Au₆InSn intermetallic (Fm3̄m) | DFT-PBEsol (remark: without LO-TO splitting) | highest phonon wavenumber at q = 0 (without LO–TO splitting): 141 cm-1